Computed values

With optB88-vdW, we obtain for BaSi (space group Cmcm) a calculated bandgap of 0.00 eV.
Calculations on La6Al2O (space group Fm-3m) (+1.5% uniaxial strain along [110]) with DFT (r2SCAN) yield a min. optical phonon freq. at Γ (imag. as negative) of 11.54 cm⁻¹.